r2SCAN ΔSCF on r2SCAN+rVV10 geometries predicts that a surface Ta atom (bonded to 5 O, and to N of the adsorbate; 3.7 Å below the adsorbate-free surface's top heavy atom) beside intact adsorbed SiMe3(NMe2) on amorphous Ta2O5 with 4.7 OH per nm² (coverage 0.79 per nm²) (remark: its lab check passed, but had no case like this; one small patch, and a learned potential made the glass; the surface is metastable, as it has a lower form; its calibration, in a metal, may not carry over; at best metastable, as a reacted form is lower; less sure for a transition metal in a compound) has a Ta 4f7/2 core ionization energy (relative to the vacuum level of the surface with no adsorbate, calibrated using one experimental peak) of 30.80 eV. PBEsol ΔSCF on r2SCAN+rVV10 geometries predicts that a surface Ta atom (bonded to 5 N, and to C of the adsorbate; 0.5 Å below the adsorbate-free surface's top heavy atom; one of 2 alike) beside intact adsorbed Ru(EtCp)2 on clean cubic TaN(100) in a distorted geometry (0.65 nm⁻² coverage) (remark: its lab check passed, but had no case like this; the thin slab distorts; the surface is metastable, as it has a lower form; a lower magnetic state wasn't used; partly dissociated, with a bond stretched by over 18%; the slab is probably too thin, so it may be 0.4 eV off; its calibration, in a metal, may not carry over; a bond of the surface opens) has a Ta 4f7/2 BE (vs. E_F, one-point calibration to experiment) of 23.71 eV. RPBE ΔSCF on r2SCAN+rVV10 geometries gives a surface Ta atom (bonded to 10 Ta, and to 2 Cl of the adsorbate; 0.1 Å above the adsorbate-free surface's top heavy atom) beside the adsorbed product of the step HfCl4 → HfCl3* + Cl* on clean Ta(110) (0.81 nm⁻² coverage) (remark: its lab check passed, but had no case like this; the product may have lower forms) a Ta 4f7/2 BE (vs. E_F, one-point calibration to experiment) of 22.26 eV and a ΔBE(Ta 4f7/2) vs. the substrate peak of 0.69 eV. PBEsol ΔSCF on r2SCAN+rVV10 geometries gives a Ta atom (in C8H24N4Ta; bonded to 4 N, and to F of the surface) of reacted Ta(NMe2)5 (split into C8H24FN4Ta (with F from the slab, with no bond to the surface) and C2H6N (on Si)) on F-terminated Si(100)-(2×1) (one F per dimer atom) (0.85 nm⁻² coverage) (remark: its lab check passed, but had no case like this; its calibration, in a metal, may not carry over; other products may be lower; less sure for a transition metal in a compound) a Ta 4f7/2 core ionization energy (relative to the vacuum level of the surface with no adsorbate, calibrated using one experimental peak) of 29.80 eV.